According to ωB97M-V/SMD//B3LYP-D4, the first transition state in the aqueous cleavage of the Al-Sb bond of Al(OH)2(H2O)-SbH2 (a cluster model of AlSb) by HBr (3 further explicit waters, etchant at 1 mol/L, its parts already together, a path on which the metal first binds the new group; at this point: Al-Br forms) has a Wiberg bond index of the Al–Sb bond to the leaving group of 0.92, an intrinsic atomic orbital partial charge on the central aluminum atom of 1.13 e, a net atomic charge of the leaving Sb from IAO population analysis of -0.02 e and an Al-Br WBO (bond being formed) of 0.31.
According to ωB97M-V/SMD//B3LYP-D4, the first intermediate in the aqueous cleavage of the Al-Sb bond of Al(OH)2(H2O)-SbH2 (a cluster model of AlSb) by HF (3 further explicit waters, etchant at 1 mol/L, a path on which the metal first binds the new group; at this point: with the bond whole and a new group other than water on the metal) has a Wiberg bond index of the Al–Sb bond to the leaving group of 0.89, an intrinsic atomic orbital partial charge on the central aluminum atom of 1.29 e, a net atomic charge of the leaving Sb from IAO population analysis of -0.07 e and a Wiberg bond index of the newly formed Al–F bond of 0.56.
At the ωB97M-V/SMD//B3LYP-D4 level, the intermediate in the aqueous cleavage of the Al-Sb bond of Al(OH)2(H2O)-SbH2 (a cluster model of AlSb) by water (3 further explicit waters, in pure water, hydrolysis; at this point: with the bond broken and no new group other than water on the metal) shows a Wiberg bond index of the Al–Sb bond to the leaving group of 0.05, an intrinsic atomic orbital partial charge on the central aluminum atom of 1.60 e and a net atomic charge of the leaving Sb from IAO population analysis of -0.49 e.